Relaxed structures from a DFT study of randomly placed Ti atoms on W sites in W (Im-3m); 12.0 per 100 lattice sites

They can include metastable forms, forms that only their symmetry keeps from distorting, and reference structures, such as a clean host or a free molecule. Many lattices were held, and may come from another functional. Learned potentials proposed many of the starting structures, and made any amorphous part.

A periodic cell (24 Ti and 176 W atoms), relaxed in PBEsol with the lattice free:
200
Lattice="-3.1487 -6.2769 -12.5517 3.1444 -12.5625 6.2812 -14.1369 -1.5723 4.7004" pbc="T T T"
W -4.718 -7.846 -11
W -6.291 -9.416 -9.41
W -3.157 -9.425 -9.416
W -6.298 -6.277 -9.413
W -3.157 -6.28 -9.41
Ti -1.583 -7.854 -7.855
W -4.703 -7.848 -7.857
Ti -1.592 -14.135 -7.849
W -7.848 -10.988 -7.842
W -4.716 -11 -7.839
W -1.576 -10.982 -7.85
W -14.128 -7.859 -7.848
W -11.001 -7.834 -7.849
W -7.854 -7.842 -7.85
W -4.722 -4.714 -7.848
W -6.309 -15.701 -6.276
W -3.155 -15.712 -6.26
Ti -12.583 -12.559 -6.286
W -9.448 -12.563 -6.286
W -6.297 -12.557 -6.27
W -3.136 -12.551 -6.262
W -15.711 -9.412 -6.278
W -12.563 -9.43 -6.286
Ti -9.428 -9.42 -6.281
W -6.299 -9.416 -6.275
W -3.152 -9.418 -6.272
W -12.587 -6.28 -6.278
W -9.438 -6.285 -6.28
W -6.293 -6.276 -6.279
W -3.14 -6.273 -6.257
W -7.829 -17.278 -4.695
W -4.698 -17.27 -4.709
W -1.562 -17.276 -4.702
W -14.14 -14.13 -4.69
W -11.006 -14.119 -4.7
W -7.847 -14.119 -4.701
W -4.718 -14.13 -4.718
W -1.583 -14.142 -4.72
W -14.148 -10.989 -4.716
W -11 -10.982 -4.692
W -7.852 -10.991 -4.705
W -4.714 -10.994 -4.711
W -1.586 -10.982 -4.705
W -7.859 -7.85 -4.703
W -4.72 -7.854 -4.721
W -14.138 -7.843 -4.704
W -11 -7.847 -4.714
W -1.565 -7.849 -4.716
W -7.858 -4.713 -4.715
W -4.717 -4.71 -4.717
W -1.574 -4.702 -4.712
W -12.564 -12.563 -3.164
W -9.43 -9.423 -3.152
W -15.72 -6.288 -3.169
W -9.439 -18.831 -3.142
W -6.29 -18.841 -3.141
W -12.566 -15.718 -3.144
Ti -9.431 -15.699 -3.146
W -6.296 -15.702 -3.136
W -3.142 -15.697 -3.129
W -0.003 -15.683 -3.124
W -9.43 -12.569 -3.131
W -6.289 -12.561 -3.141
W -3.134 -12.557 -3.128
Ti 0.003 -12.56 -3.133
W -12.577 -9.422 -3.139
W -6.281 -9.42 -3.134
W -3.14 -9.412 -3.14
W -0.011 -9.439 -3.129
W -12.563 -6.273 -3.147
W -9.425 -6.276 -3.136
W -6.278 -6.28 -3.144
Ti -3.151 -6.285 -3.126
W -3.143 -3.157 -3.144
W -6.294 -3.129 -3.137
W -10.987 -17.262 -1.552
W -7.847 -17.27 -1.56
W -4.714 -17.265 -1.571
W -14.146 -17.248 -1.569
Ti -14.135 -14.121 -1.55
W -11.013 -14.123 -1.561
W -7.853 -14.127 -1.562
W -4.717 -14.131 -1.577
W -1.581 -14.145 -1.569
W -14.141 -10.997 -1.572
W -10.994 -10.993 -1.567
W -7.856 -10.987 -1.567
W -4.719 -10.999 -1.574
W -1.587 -10.983 -1.568
W -7.861 -7.853 -1.573
W -4.725 -7.861 -1.575
W -1.55 -7.852 -1.565
Ti -14.136 -7.835 -1.578
W -10.999 -7.849 -1.586
W -14.149 -4.714 -1.572
W -11.002 -4.715 -1.571
W -7.86 -4.725 -1.578
W -4.727 -4.702 -1.576
W -1.561 -4.689 -1.564
Ti -1.569 -1.561 -1.565
Ti -12.576 -18.845 -0.021
W -12.558 -15.72 0
W -9.421 -15.702 -0.01
W -6.278 -15.698 0.013
W -3.135 -15.703 0.004
W -0.001 -15.683 0.007
W -9.423 -12.563 0.007
W -6.289 -12.56 -0.006
W -3.137 -12.563 0.017
Ti 0.001 -12.562 -0.012
W -12.557 -12.535 -0.012
Ti -12.557 -9.414 0.018
W -9.43 -9.42 -0.006
W -6.281 -9.42 0.006
W -3.144 -9.413 -0.007
W 0.001 -9.439 0.007
W -12.559 -6.277 0.004
W -9.426 -6.281 0.012
W -6.276 -6.281 0.004
Ti -3.143 -6.284 -0.011
W -0.021 -6.285 -0.002
W -3.152 -3.155 0.003
W -0.005 -3.154 0.001
W -9.422 -3.128 -0.01
W -6.288 -3.146 -0.003
W -0.009 -0.01 -0.001
W -7.858 -4.703 1.548
W -11 -17.26 1.583
W -7.861 -17.275 1.572
W -11.01 -14.137 1.572
W -7.866 -14.126 1.572
W -4.72 -14.131 1.558
W -1.568 -14.137 1.575
W 1.582 -14.129 1.594
W -10.982 -11.012 1.581
W -7.849 -10.994 1.565
W -4.716 -10.99 1.557
W -1.57 -10.985 1.574
W 1.575 -10.991 1.588
W -7.852 -7.866 1.552
W -4.712 -7.855 1.57
W -1.566 -7.851 1.587
W -14.168 -7.841 1.551
W -10.991 -7.842 1.561
W -14.137 -4.711 1.561
W -11.003 -4.707 1.561
W -4.704 -4.703 1.567
W -1.555 -4.711 1.58
W -7.849 -1.575 1.576
W -4.711 -1.567 1.566
W -12.557 -15.711 3.146
W -9.414 -15.697 3.138
Ti -6.284 -15.706 3.14
W -9.413 -12.563 3.14
W -6.269 -12.569 3.148
Ti -3.141 -12.563 3.144
W -0.012 -12.563 3.127
W -12.565 -12.546 3.134
Ti -12.571 -9.409 3.119
W -9.429 -9.405 3.134
W -3.148 -9.442 3.132
W -0.009 -9.433 3.131
W -12.548 -6.291 3.137
Ti -9.413 -6.281 3.145
Ti -6.295 -6.281 3.136
W -3.162 -6.283 3.13
W -0.003 -6.276 3.128
W -9.427 -3.151 3.138
W -6.285 -3.157 3.142
W -12.574 -3.132 3.132
W -6.283 -9.406 3.153
W -11.012 -14.123 4.7
W -7.861 -14.137 4.706
W -4.707 -14.142 4.712
W -1.548 -14.13 4.718
Ti -10.991 -11.004 4.71
W -7.879 -10.999 4.692
W -4.708 -10.993 4.696
W -1.56 -10.977 4.713
W 1.589 -10.992 4.72
W -11.006 -7.872 4.712
W -7.844 -7.869 4.706
Ti -1.558 -7.851 4.712
W -4.689 -7.85 4.71
W -11.014 -4.705 4.694
W -7.849 -4.691 4.71
W -9.416 -15.704 6.276
W -9.405 -12.568 6.298
Ti -6.28 -12.554 6.277
W -3.157 -12.568 6.267
W -0.01 -12.567 6.282
W -12.562 -9.414 6.277
W -9.404 -9.411 6.273
Ti -6.286 -9.435 6.285
W -12.56 -6.282 6.267
W -10.998 -14.135 7.835
W -7.847 -14.147 7.847
W -11.007 -10.996 7.822
W -7.864 -10.999 7.851
Ti -9.422 -12.565 9.425

A periodic cell (24 Ti and 176 W atoms), relaxed in PBEsol with the lattice free:
200
Lattice="-0.0026 -6.2827 -12.5598 -12.5577 -6.2836 3.1379 -6.2841 12.5732 -6.2851" pbc="T T T"
Ti -7.856 4.729 -17.278
W -15.703 0.012 -15.707
W -12.57 0.008 -15.688
W -12.573 3.142 -15.714
W -9.429 3.148 -15.69
W -6.275 3.142 -15.703
W -6.276 6.289 -15.691
W -7.857 4.718 -14.155
W -17.289 -1.563 -14.14
W -14.133 -1.564 -14.137
W -10.991 -1.571 -14.142
W -7.857 -1.56 -14.132
W -4.712 -1.559 -14.129
W -17.278 1.578 -14.128
W -14.132 1.572 -14.129
W -10.993 1.574 -14.135
W -7.854 1.568 -14.134
W -4.716 1.578 -14.13
W -10.999 4.732 -14.135
W -15.704 -6.271 -12.564
W -12.561 -6.269 -12.556
W -9.401 -6.286 -12.556
Ti -6.289 -6.281 -12.56
Ti -15.703 -3.136 -12.568
W -12.577 -3.134 -12.564
W -6.284 -3.149 -12.567
W -3.14 -3.14 -12.571
W -15.696 -0.006 -12.566
W -12.56 0.002 -12.56
W -9.418 0.007 -12.563
W -6.284 0.005 -12.565
W -3.154 -0.01 -12.57
W -15.703 3.146 -12.576
W -12.555 3.142 -12.576
Ti -9.427 3.139 -12.565
W -6.301 3.156 -12.559
W -9.415 6.266 -12.558
Ti -6.282 6.285 -12.563
W -9.427 -3.139 -12.549
W -14.138 -7.856 -10.99
W -7.841 -7.858 -10.979
W -4.69 -7.86 -10.987
W -11.009 -7.843 -10.996
W -14.131 -4.715 -10.983
W -11.003 -4.707 -10.995
W -7.864 -4.715 -11.006
W -4.702 -4.715 -10.977
W -1.57 -4.719 -10.993
W -17.266 -1.565 -10.993
W -14.128 -1.565 -10.981
W -10.998 -1.571 -10.996
W -7.856 -1.553 -11.006
W -4.707 -1.558 -10.986
W -1.575 -1.563 -10.978
W -17.267 1.582 -10.995
W -14.131 1.58 -10.992
W -11 1.57 -10.984
W -7.849 1.578 -10.989
W -4.7 1.573 -10.994
W -14.136 4.716 -10.985
W -11.001 4.715 -10.981
W -7.856 4.721 -10.996
W -4.697 4.713 -10.987
W -7.859 7.869 -10.996
W -12.55 -9.423 -9.418
Ti -9.419 -9.423 -9.43
W -12.565 -6.291 -9.429
W -9.425 -6.282 -9.417
W -6.292 -6.285 -9.438
W -3.139 -6.292 -9.421
W -3.139 -3.154 -9.449
W -15.711 -3.142 -9.444
W -12.537 -3.141 -9.429
Ti -9.401 -3.143 -9.425
Ti -6.312 -3.133 -9.442
W -15.716 0.006 -9.426
W -12.563 0.005 -9.431
W -9.428 -0.01 -9.425
W -6.297 0.007 -9.429
W -3.137 0.012 -9.431
W -18.832 3.133 -9.426
W -15.704 3.146 -9.429
W -12.559 3.137 -9.441
W -9.412 3.143 -9.441
W -6.288 3.154 -9.419
W -3.16 3.156 -9.412
W -12.561 6.308 -9.441
W -9.414 6.295 -9.418
W -6.282 6.288 -9.436
W -6.299 9.43 -9.424
W -1.582 -4.695 -7.853
Ti -14.132 -1.575 -7.852
W -11.01 -1.567 -7.855
Ti -4.676 -1.572 -7.858
Ti -1.58 -1.565 -7.851
W -17.271 1.579 -7.856
W -14.124 1.576 -7.854
W -7.856 1.592 -7.856
W -4.703 1.581 -7.868
W -17.261 4.717 -7.858
Ti -14.123 4.704 -7.858
Ti -11.009 4.706 -7.851
W -7.857 4.721 -7.86
W -4.711 4.723 -7.853
W -10.98 7.847 -7.857
W -7.835 7.866 -7.856
W -10.992 -7.853 -7.848
W -7.85 -7.861 -7.839
Ti -14.135 -4.703 -7.849
W -11.005 -4.71 -7.847
W -7.844 -4.725 -7.848
Ti -4.704 -4.708 -7.846
W -7.847 -1.559 -7.837
W -10.988 1.586 -7.848
W -12.552 -9.43 -6.285
W -12.537 -6.283 -6.285
W -9.408 -6.282 -6.284
W -6.287 -6.294 -6.29
W -12.561 -3.136 -6.271
W -9.431 -3.146 -6.293
W -6.287 -3.131 -6.273
W -3.125 -3.148 -6.264
W -15.698 0.012 -6.281
W -12.552 -0.003 -6.286
W -9.415 0.005 -6.298
Ti -6.28 0.024 -6.29
W -3.149 0.025 -6.259
W -15.722 3.147 -6.284
W -12.576 3.128 -6.277
W -9.407 3.142 -6.284
W -6.273 3.145 -6.274
W -3.14 3.156 -6.275
W -15.709 6.303 -6.287
W -12.568 6.316 -6.275
Ti -9.403 6.3 -6.284
W -6.289 6.292 -6.28
W -9.428 9.424 -6.287
W -6.278 9.431 -6.289
W -11 -7.852 -4.711
W -14.124 -4.714 -4.72
W -10.994 -4.715 -4.718
W -7.846 -4.722 -4.724
W -4.705 -4.716 -4.73
W -14.135 -1.567 -4.725
W -10.991 -1.564 -4.713
Ti -7.859 -1.564 -4.721
W -4.711 -1.572 -4.727
W -1.568 -1.571 -4.724
W -17.259 1.577 -4.718
W -14.126 1.574 -4.717
W -11.003 1.586 -4.718
W -7.871 1.566 -4.714
W -4.707 1.581 -4.716
W -1.581 1.568 -4.711
W -17.271 4.708 -4.72
W -14.124 4.709 -4.73
Ti -11.001 4.708 -4.714
W -7.858 4.723 -4.71
W -4.705 4.724 -4.716
W -14.122 7.839 -4.709
W -10.994 7.851 -4.712
W -7.849 7.884 -4.711
W -4.712 7.86 -4.718
W -12.558 -6.28 -3.135
W -9.423 -6.276 -3.145
Ti -9.413 -3.159 -3.126
W -12.56 -3.14 -3.143
Ti -6.278 -3.144 -3.127
W -3.156 -3.137 -3.135
W -15.711 0.002 -3.139
W -12.58 0.01 -3.144
W -9.428 -0.004 -3.144
W -6.272 0.01 -3.132
W -3.133 -0.003 -3.137
W -15.699 3.144 -3.136
W -12.561 3.146 -3.135
W -9.402 3.142 -3.137
W -3.163 3.137 -3.143
Ti -6.284 3.153 -3.145
W -9.42 6.289 -3.148
W -6.284 6.279 -3.139
W -7.846 -4.753 -1.56
W -11.014 -4.722 -1.574
W -14.123 -1.573 -1.572
Ti -11.011 -1.555 -1.572
W -7.858 -1.553 -1.579
W -4.701 -1.572 -1.568
W -1.565 -1.565 -1.566
W -14.125 1.574 -1.578
W -10.987 1.563 -1.58
W -7.862 1.587 -1.583
W -4.703 1.576 -1.572
W -1.571 1.575 -1.576
W -12.556 -6.285 -0.002
W -12.562 -3.144 0.005
Ti -9.416 -3.147 0.008
W -6.294 -3.118 -0.015
W -3.163 0.007 -0.009
W -11.001 -4.733 1.576
W -12.555 -6.278 3.134

A periodic cell (24 Ti and 176 W atoms), relaxed in PBEsol with the lattice free:
200
Lattice="0.0008 12.5552 6.28 0.0019 6.274 -12.5526 -15.7273 -0.0017 0.0014" pbc="T T T"
W -3.136 6.274 -12.539
Ti -14.162 7.844 -10.978
W -11.007 7.837 -10.973
Ti -7.878 7.813 -10.99
W -4.712 7.833 -10.983
W -1.566 7.848 -10.985
W -12.587 6.274 -9.421
W -9.435 6.27 -9.415
W -6.279 6.273 -9.408
W -3.143 6.272 -9.412
W -0.011 6.275 -9.417
W -12.586 9.413 -9.416
W -9.428 9.427 -9.415
Ti -6.285 9.411 -9.422
W -3.151 9.404 -9.421
W -0.003 9.42 -9.409
W -6.295 12.542 -9.414
W -11.009 4.708 -7.854
W -14.141 7.84 -7.853
W -7.881 7.833 -7.851
W -11.01 10.949 -7.859
W -14.163 10.966 -7.85
W -14.15 4.71 -7.846
W -7.86 4.696 -7.844
W -4.719 4.712 -7.847
W -1.573 4.71 -7.849
Ti -11.011 7.834 -7.845
W -1.567 7.847 -7.839
W -4.711 7.853 -7.837
W -7.845 10.993 -7.828
Ti -4.698 10.987 -7.829
W -1.578 10.988 -7.844
W -14.164 14.112 -7.83
W -10.989 14.118 -7.833
Ti -7.849 14.124 -7.837
W -4.721 14.118 -7.84
Ti -1.572 14.109 -7.834
W -12.595 3.136 -6.266
W -9.434 3.135 -6.266
W -6.288 3.146 -6.277
Ti 0.001 3.141 -6.271
W -12.583 6.276 -6.268
W -9.428 6.273 -6.269
W -6.29 6.277 -6.276
W -3.152 6.274 -6.276
W 0.001 6.265 -6.279
W -15.718 9.409 -6.277
W -12.576 9.425 -6.271
W -9.431 9.411 -6.267
W -6.294 9.403 -6.279
W -3.14 9.413 -6.273
W -15.711 12.543 -6.275
Ti -12.579 12.54 -6.295
W -9.445 12.543 -6.291
W -6.289 12.546 -6.259
W -3.142 12.562 -6.255
W -12.576 15.699 -6.291
W -9.429 15.693 -6.275
W -6.273 15.688 -6.26
Ti -3.137 15.692 -6.253
W -0.002 15.692 -6.276
W -14.138 4.712 -4.707
W -11.002 4.702 -4.708
W -7.868 4.716 -4.716
W -4.725 4.695 -4.713
W -1.567 4.717 -4.709
W -14.163 7.848 -4.706
W -11.008 7.845 -4.72
W -7.862 7.85 -4.705
W -4.715 7.853 -4.698
Ti -1.568 7.857 -4.717
W -14.159 10.99 -4.703
W -10.995 10.989 -4.706
W -7.856 10.982 -4.692
W -4.716 10.989 -4.719
W -1.577 10.971 -4.702
Ti -14.145 14.128 -4.697
Ti -11.011 14.123 -4.68
W -7.866 14.12 -4.72
W -4.717 14.118 -4.692
W -1.554 14.111 -4.707
W -11.003 17.237 -4.709
W -14.151 17.251 -4.696
W -7.866 17.263 -4.696
W -4.727 17.258 -4.704
W -1.57 17.265 -4.694
W -15.722 3.128 -3.145
W -12.582 3.136 -3.138
W -9.446 3.133 -3.136
W -6.299 3.129 -3.124
W -3.143 3.153 -3.136
W -12.584 6.27 -3.135
W -9.437 6.27 -3.13
W -6.29 6.272 -3.145
Ti -3.147 6.262 -3.139
W -0.004 6.275 -3.131
W -15.712 9.419 -3.136
W -12.576 9.399 -3.135
W -9.445 9.409 -3.135
W -6.302 9.421 -3.136
W -3.141 9.418 -3.121
W -12.589 12.529 -3.129
W -9.412 12.54 -3.132
W -6.271 12.557 -3.129
W -3.144 12.562 -3.124
W -0.017 12.554 -3.126
W -12.584 15.7 -3.126
W -9.419 15.698 -3.131
W -6.282 15.687 -3.128
W -3.145 15.694 -3.142
W -0.004 15.697 -3.114
W -14.165 1.577 -1.563
W -11.014 1.569 -1.575
W -7.871 1.561 -1.563
W -4.714 1.561 -1.583
W -1.574 1.57 -1.564
W -14.154 4.716 -1.568
W -11.013 4.702 -1.569
W -7.872 4.71 -1.586
W -4.72 4.717 -1.566
W -1.565 4.694 -1.558
W -14.147 7.847 -1.571
W -11.006 7.845 -1.572
W -7.856 7.847 -1.565
Ti -4.731 7.846 -1.564
W -1.568 7.848 -1.577
W -14.153 10.979 -1.572
W -11.01 10.996 -1.564
W -7.866 10.988 -1.569
W -4.719 10.984 -1.576
W -1.564 10.995 -1.57
W -14.139 14.121 -1.577
Ti -11.004 14.128 -1.575
W -7.868 14.119 -1.573
W -4.718 14.13 -1.551
W -1.576 14.121 -1.561
W -15.72 0.001 -0.007
W -6.296 0.018 -0.014
W -12.578 3.135 -0.005
W -9.426 3.135 -0.012
W -3.162 3.139 -0.001
W -0.012 3.148 -0.004
Ti -6.286 3.15 0.006
W -12.587 6.279 0.004
W -9.438 6.273 0.013
W -6.294 6.265 0.001
W -3.14 6.282 0.004
W 0.002 6.282 0.001
W -12.577 9.408 0.001
W -9.434 9.414 0.001
W -6.289 9.413 0.011
Ti -3.144 9.421 0.016
W -0.01 9.418 0.011
W -12.586 12.546 0.018
W -9.437 12.549 0.01
W -3.136 12.537 0.004
W -6.294 12.553 0.002
W 0.002 12.567 0.007
W -3.128 15.691 0.001
W -14.16 4.697 1.57
W -11.026 4.701 1.557
W -7.88 4.705 1.56
W -4.7 4.724 1.591
W -1.568 4.705 1.573
W -14.149 7.839 1.564
W -11.009 7.847 1.564
W -4.724 7.848 1.569
W -1.578 7.84 1.59
W -7.853 7.857 1.58
W -14.137 10.986 1.56
W -11.004 10.983 1.574
W -7.873 10.985 1.562
W -4.717 10.99 1.588
W -1.563 10.991 1.57
W -14.152 14.122 1.575
W -11.01 14.12 1.559
W -7.861 14.132 1.56
Ti -4.712 14.132 1.563
W -1.586 14.122 1.582
W -15.717 6.284 3.13
W -12.569 6.279 3.143
Ti -9.439 6.269 3.125
W -3.143 6.275 3.14
Ti -15.709 9.422 3.142
W -12.592 9.414 3.134
W -9.451 9.41 3.136
W -6.293 9.425 3.142
W -3.131 9.418 3.135
W -0.001 12.541 3.139
W -9.432 12.556 3.143
Ti -6.307 12.556 3.13
W -3.146 12.565 3.146
W -12.585 12.556 3.152
W -14.148 10.985 4.71
W -11.002 10.984 4.707
W -7.86 10.962 4.718
Ti -4.725 10.984 4.719
W -1.577 10.993 4.718
Ti -12.584 12.548 6.268
W -9.457 12.551 6.275
